Calculated properties

We ran PBEsol on Mn substituting for Ti in Ti2AlC MAX phase (P63/mmc) (1 in 16) and found that its substitutional energy is 1.37 eV.

When Bi substituting for Te in NbWS3Te (P3m1) (under +0.8% of biaxial strain in the (0001) plane (on the ordered crystal's own axes), 1 in 4) is calculated with LDA (remark: doubtful: it includes the strain energy of another functional's geometry), the substitutional energy is 1.41 eV.